First-principles data

Task: estimate the HSE06 result for orthorhombic SrCaIr2Al6 (No. 38).
Answer: ΔE_f -0.56 eV per atom

Q: What does vdW-DF2 give for AsAt3 (R-3)?
A: The ΔE_f is -0.35 eV per atom.

Q: What does HSE06 give for ZrFePd2 (I4/mmm)?
A: The ΔE_f is -0.66 eV per atom.

Task: estimate the SevenNet-0+D3(BJ) (machine-learned potential) result for orthorhombic ordered Si0.5Ge0.5O2 (No. 65).
Answer: ΔE_f -2.24 eV per atom

Task: estimate the LDA result for PdNi2AuIn2 (Cmmm) (remark: doubtful: it includes the strain energy of another functional's geometry).
Answer: ΔE_f -0.11 eV per atom

Q: What does r²SCAN give for monoclinic Cu2HfTe3 (No. 12)?
A: The ΔE_f is -0.56 eV per atom.

Q: What does PBEsol give for orthorhombic MnTe2 (manganese ditelluride) (No. 58)?
A: The ΔE_f is -0.22 eV per atom.
Experiment gives MnTe2 (Pa-3) a formation enthalpy of -125.6 kJ/mol.

Q: What does r2SCAN+SOC give for hexagonal La6InSn2 (No. 189)?
A: The ΔE_f is -0.63 eV per atom.

Task: estimate the r²SCAN result for orthorhombic RbNa2P (No. 59).
Answer: ΔE_f -0.41 eV per atom

Q: What does SevenNet-0 (machine-learned potential) give for tetragonal Li3UO4 (No. 139)?
A: The ΔE_f is -2.63 eV per atom.

Task: estimate the LDA result for trigonal ordered TiS1.25Te0.75 (No. 156) (remark: doubtful: it includes the strain energy of another functional's geometry).
Answer: ΔE_f -1.20 eV per atom

Q: What does WC give for orthorhombic NbW2Ge2Si4 (No. 42) (remark: doubtful: it includes the strain energy of another functional's geometry)?
A: The ΔE_f is -0.33 eV per atom.

Task: estimate the vdW-DF2 result for SnTiSe4 (P-42c) (remark: doubtful: it includes the strain energy of another functional's geometry).
Answer: ΔE_f -0.58 eV per atom

Task: estimate the r²SCAN result for rhombohedral Ca4NiSe6 (No. 167).
Answer: ΔE_f -1.60 eV per atom

Q: What does MACE-MPA-0 (machine-learned potential) give for tetragonal CrRh4 (No. 87)?
A: The ΔE_f is -0.06 eV per atom.

Task: estimate the N12 result for tetragonal NiNb2O6 (nickel(II) niobate) (No. 136) (remark: doubtful: it includes the strain energy of another functional's geometry).
Answer: ΔE_f -2.18 eV per atom